{"formula": "hexagonal lanthana", "sg": "P-3m1", "case": "temperature: 300, mass of: La, mass: 157.2", "xc": "Boltzmann equation in r2SCAN, with La's mass set to 157.2", "coherence fraction κC/(κP + κC) at 300 K from r2SCAN BTE calculations with one element's mass modified [%]": 7.00, "r2SCAN BTE 4ph share of heat-carrying phonon scattering at T = 300 K with mass substitution on one element [%]": 16.0, "Λ50 at 300 K (phonon BTE, r2SCAN, mass of one element changed) [nm]": 12.2, "BTE-calculated LTC along the a axis at 300 K using r2SCAN with one element assigned a different mass [W m-1 K-1]": 4.06, "phonon thermal conductivity along the b axis at T = 300 K from r²SCAN Boltzmann transport calculations with the mass of one atomic species modified [W m-1 K-1]": 4.06, "c-axis lattice thermal conductivity at 300 K from the Boltzmann transport equation in r2SCAN with the atomic mass of one element altered [W m-1 K-1]": 3.94}
{"formula": "perovskite VMnO3", "sg": "Pnma", "xc": "r2SCAN+U", "min ω_opt(Γ) [cm-1]": 86}